formula & space group & system & functional & result \\
\hline
Y$_{3}$BiTe$_{2}$ & C2/m & (010) surface, 13.0 Å film & hybrid DFT (HSE06) & E$_{vac}$ − E$_{F}$ 2.9 eV \\
Sc$_{2}$Pd$_{4}$ZnIn & R-3m & magnesium-on-scandium substitution (MgSc), 1 in 8 & DFT (r2SCAN) & unit cell dimension a 4.531 Å; lattice parameter c 22.27 Å; average distance from the impurity site to the 14 nearest atoms 2.951 Å; relative change in volume per atom -0.604 % \\